Computed values

- NiWO4 (P2/c), (010) surface: r²SCAN surface energy 0.8 J/m²